DFT results

## Co(CO)2(NO)* dissociation into Co(CO)(NO)* and CO* on the Co/Si-terminated CoSi2(110) surface
RPBE//rev-vdW-DF2 results
remark: this method puts whole depositions too far uphill
reaction energy at infinite separation of the adsorbed species: -0.57 eV

## amorphous In-Ga-Zn oxide (In:Ga:Zn = 3:2:1), H atom (neighbours Ga at 1.64 Å (which has 4 O), Zn at 1.68 Å (3 O); nearest O at 2.43 and 2.59 Å) at an O vacancy holding one H (charge 0; as H on metal; the missing O was bonded to 1 In, 1 Ga and 2 Zn; nearest metals Zn at 1.9 Å, Ga at 1.9 Å, Zn at 2.4 Å, In at 2.4 Å and Ga at 2.6 Å)
HSE06 on r²SCAN geometries results
remark: not checked against measurements; a learned potential made the glass; this form is never the stable one in HSE06
¹H isotropic hyperfine parameter a: 15.1 MHz
¹H HFCC (smallest-magnitude principal component): 11.5 MHz
principal hyperfine parameter Aii of ¹H (second largest in magnitude): 12.6 MHz
largest-magnitude principal value of the ¹H hyperfine tensor: 21.1 MHz

## F_O defect in a-Ga-Zn-O (Ga/Zn = 5/1), O site, originally CN = 3 with r(O–Ga) = 1.85, 1.86, 1.96 Å
HSE06 hybrid DFT results
remark: a learned potential made the glass; not checked against measurements; one site in one model; one of its charges may have a lower form; may include the glass's own relaxation; includes a lasting rearrangement of the glass
transition level (+1/−1) below Ec: -0.35 eV

## a-InGaZnO (In:Ga:Zn = 1:3:6), O atom (bonded to 1 Ga and 2 Zn at 1.83 to 1.96 Å), defect-free, melt-quenched sample 7
HSE06 on r²SCAN geometries results
remark: such values missed their lab check; a learned potential made the glass
¹⁷O C_Q: 5.50 MHz

## elementary step HCOOH* ⟶ COOH* + H* on a Ru(0001) surface precovered with trimethylenemethane, C(CH2)3, at 2.9 nm⁻², 1.02 nm² cell, tmm: trimethylenemethane
harmonic transition-state theory on RPBE//rev-vdW-DF2 results
remark: the barrier may be far too high, as the top wasn't joined to the reactant; no saddle, as the path falls straight to the products
log10 of the reverse rate coefficient in s⁻¹ per surface site at 300 °C, for unit coverages of the reacting species: 4.4

## borosilicate glass with four B to 15 Si (modelled as Si30B8O72), reaction B-O + H2 → B-H + H-O of one molecule with one B-O bond, at one 1.37 Å bond picked for a low transition state, with the attacked B bonded to 3 O, and the leaving O to 1 B and 1 Si at an angle of 124° to the bond
r²SCAN+rVV10 results
remark: this method missed its lab check on reaction energies; the glass is a bond-switching model
ΔG of reaction at 25 °C, 1 bar per gas: 1.20 eV
ΔG of reaction at 400 °C, 1 bar per gas: 1.64 eV
ΔG of reaction at 900 °C, 1 bar per gas: 2.23 eV

## gaseous Ni(Me-amd)2, name: bis(N,N'-dimethylacetamidinato)nickel
ωB97M-V//ωB97X-D3(BJ) results
ΔE_elec(triplet − singlet): 0.27 eV

## the gas-phase oxidative addition MoI4 + Si2H6 → Mo(SiH3)2I4
ωB97M-V//ωB97X-D3(BJ) results
remark: this method missed its lab check on transition metals' reaction enthalpies; a species has a lower, rearranged form
enthalpy of reaction at 298 K: 116.5 kJ mol⁻¹
free enthalpy of reaction ΔrG at 100 °C and 1 bar: 185.2 kJ mol⁻¹
free enthalpy of reaction ΔrG at 200 °C and 1 bar: 203.4 kJ mol⁻¹
free enthalpy of reaction ΔrG at 300 °C and 1 bar: 221.5 kJ mol⁻¹
free enthalpy of reaction ΔrG at 400 °C and 1 bar: 239.3 kJ mol⁻¹

## low quartz (SiO2), complex of copper at an interstitial site and germanium on the silicon site, charge +2, spin 1/2, about C1 symmetry, nucleus: O with 2 Si at 1.63 to 1.66 Å, 2.46 Å from the atom with the most spin
DD-PBE0 on HSE06 geometries results
¹⁷O isotropic hyperfine coupling constant: -9.26 MHz
electron–nuclear dipolar coupling constant T for ¹⁷O (A∥ = A_iso + 2T): -2.17 MHz
oxygen-17 quadrupole coupling constant (QCC): -4.92 MHz
spin density integrated over the atom's Voronoi cell: 0.008 electrons

## first transition state in the aqueous oxidation of the Si-Si bond of Si(OH)3-Si(GeH3)3 (a cluster model of SiGe) by peracetic acid, 3 further explicit waters, etchant at 1 mol/L, multistep oxidation; at this point: Si-O forms and H transfer
B3LYP-D4/C-PCM results
Si–Si(leaving group) distance: 2.350 Å
imaginary frequency magnitude: 406 cm⁻¹
length of the partially formed Si-O bond: 2.210 Å
attack angle relative to the bond to the leaving group: 81 degrees

## a-InGaZnO (In:Ga:Zn = 2:1:1), O atom (bonded to 2 In and 1 Ga at 1.88 to 2.25 Å), defect-free, melt-quenched sample 8
r2SCAN meta-GGA results
remark: such values missed their lab check; a learned potential made the glass
¹⁷O C_Q: 3.34 MHz
EFG asymmetry parameter η: 0.35

## ZrO2 in the monoclinic P21/c structure, Mg content 3.12% of cation sites, oxygen-vacancy content 1.56% compensating and 3.12% uncompensated, per oxygen site, σ = 0, single SQS configuration, Zr31MgO61
r2SCAN meta-GGA results
remark: not checked against measurements
pseudocubic lattice parameter, shortest axis: 5.157 Å
intermediate pseudocubic lattice parameter: 5.201 Å
longest pseudocubic lattice parameter: 5.327 Å